crystal & symmetry & case & functional & remark & substitution energy E$_{sub}$ [eV] \\
\hline
Hf$_{5}$N$_{4}$ & #166 & $\mathrm{Ti_{Hf}}$ (site 1 of 3), substitution level 1/20 & r2SCAN meta-GGA & - & -0.05 \\
LuPt2Si2 & P4/nmm & Sc substituting for Lu, 1 in 8 & MACE-MPA-0 (machine-learned potential) & - & 0.32 \\
MoSe₈Ti₂W & No. 44 & point defect Sb_Se (site 3 of 4), 1 in every 16 substituted & HSE06+D3(BJ) & doubtful: it includes the strain energy of another functional's geometry & 2.25 \\
γ′-Co$_{3}$Ta & - & $\mathrm{Sn_{Ta}}$, substitution level 1/8 & optB88-vdW & doubtful: it includes the strain energy of another functional's geometry & 2.68 \\
HfZrCN & P4mm & Nb substituting for Zr (next to 2 C and 4 N), 1 in 12 & r²SCAN+SOC & doubtful: it includes the strain energy of another functional's geometry & 1.43 \\
InAlN2 & R3m & As substituting for N (next to 1 Al and 3 In), 1 in 16 & r2SCAN meta-GGA & - & 3.98 \\
TaTi$_{2}$Sb & #131 & $\mathrm{Nb_{Ta}}$, substitution level 1/8 & r²SCAN+SOC & - & -0.29 \\
PdHf$_{2}$Si$_{2}$ & #71 & $\mathrm{As_{Si}}$, substitution level 1/16 & HSE06 hybrid DFT & - & 0.03 \\
Ti3VSi8 & C2 & Bi substituting for Si (site 5 of 6), 1 in 24 & SevenNet-0 (machine-learned potential) & - & 2.59 \\
Hf2Si & I4/mcm & Pb substituting for Hf, 1 in 16 & rev-vdW-DF2 & doubtful: it includes the strain energy of another functional's geometry & 2.41 \\
chalcopyrite zinc germanium arsenide & - & $\mathrm{Si_{Zn}}$, substitution level 1/16 & DFT-LDA & doubtful: it includes the strain energy of another functional's geometry & 1.19 \\
ordered Ta$_{0.25}$Nb$_{0.75}$Al$_{3}$ & #10 & $\mathrm{Ga_{Al}}$ (site 1 of 6), substitution level 1/24 & DFT-LDA & doubtful: it includes the strain energy of another functional's geometry & 0.02 \\
MnPtPd2 & P4/mmm & Co substituting for Mn, 1 in 8 & PET-OMat-S (machine-learned potential) & - & 1.23 \\
Pd$_{4}$Sr$_{2}$GeAs$_{3}$ & #21 & $\mathrm{Na_{Sr}}$, substitution level 1/6 & PET-OMat-S (machine-learned potential) & - & 1.84 \\
HgCd$_{2}$Te$_{3}$ & #9 & $\mathrm{Pb_{Hg}}$, substitution level 1/6 & r²SCAN+rVV10+SOC & doubtful: it includes the strain energy of another functional's geometry & 0.37 \\
CaB2GeO6 & R-3 & Pb substituting for Ge, 1 in 4 & HSE06 hybrid DFT & doubtful: it includes the strain energy of another functional's geometry & 3.29 \\
AlB3N4 & P-43m & Ga substituting for B, 1 in 12 & SCAN & doubtful: it includes the strain energy of another functional's geometry & 1.83 \\
Ga2Al2BAs5 & R3m & Ge substituting for Al (site 2 of 2), 1 in 8 & HSE06 hybrid DFT & doubtful: it includes the strain energy of another functional's geometry & 2.07 \\
Ga8TeSe4S3 & P3m1 & Sn substituting for Ga (site 1 of 8), 1 in 24 & r²SCAN+rVV10 & - & 1.69 \\
cubic perovskite BaNbO3 & Pm-3m & Rb substituting for Ba, 1 in 8 & HSE06 hybrid DFT & doubtful & 1.20 \\
nickel germanate & #141 & $\mathrm{Fe_{Ni}}$, substitution level 1/8 & HSE06 hybrid DFT & doubtful: it includes the strain energy of another functional's geometry & -0.12 \\
K$_{2}$HF & #123 & $\mathrm{Sr_{K}}$ (next to 4 F and 2 H), substitution level 1/16 & MACE-MPA-0+D3(BJ) (machine-learned potential) & - & -0.14 \\
tungsten diarsenide & #12 & $\mathrm{Ge_{As}}$ (6-fold site), substitution level 1/24 & LAK & doubtful: it includes the strain energy of another functional's geometry & -0.10 \\
Hf$_{5}$Te$_{4}$ & #87 & $\mathrm{Re_{Hf}}$ (12-fold site), substitution level 1/15 & GGA-PBEsol & - & 1.09 \\
ZnPd$_{2}$Y$_{3}$ & #123 & $\mathrm{Co_{Pd}}$, substitution level 1/8 & HSE06 hybrid DFT & doubtful: it includes the strain energy of another functional's geometry & 2.49 \\
CaCrMnP2 & I-4m2 & Na substituting for Ca, 1 in 5 & MACE-MPA-0 (machine-learned potential) & doubtful: it relaxed to a cell whose proportions differ from the given one's by over 8% & 1.62 \\
PtNiAl2 & I-4m2 & Fe substituting for Pt, 1 in 9 & GGA-PBEsol & - & 1.83 \\
Bi$_{2}$Ni & #205 & $\mathrm{Sb_{Bi}}$, substitution level 1/16 & r2SCAN meta-GGA & - & -0.29 \\
Ca2Au4Ga3Sn & C222 & Zn substituting for Au (site 3 of 3), 1 in 12 & HSE06 hybrid DFT & doubtful & 0.70 \\
MnCO3 & P2/c & Ge substituting for C, 1 in 6 & r²SCAN+rVV10 & not the ground state; doubtful: it includes the strain energy of another functional's geometry & 0.96 \\
Mg2SiTe4 & I-42m & Sb substituting for Te, 1 in 20 & AM05 & doubtful: it includes the strain energy of another functional's geometry & 1.59 \\
Sn$_{6}$V$_{6}$Y & #191 & $\mathrm{Sb_{Sn}}$ (6-fold site), substitution level 1/18 & r2SCAN meta-GGA & - & -0.30 \\